Calculated properties

LaInBi2 (P4/mmm, no. 123) by r²SCAN+rVV10 -> elastic constant (C11) 69.5 GPa, elastic constant (C12) 46.8 GPa, elastic constant (C13) 47.5 GPa, elastic constant (C33) 76.5 GPa, elastic constant (C44) 29.2 GPa, elastic constant (C66) 11.2 GPa
BeSn2F6 (C2/c, no. 15) by r²SCAN+rVV10 shifted to the HSE06 gap -> refractive index at long wavelengths 1.71, electronic permittivity 2.91, refractive index at 589 nm 1.74, birefringence at long wavelengths 0.030, birefringence at 589 nm 0.036, Abbe number 28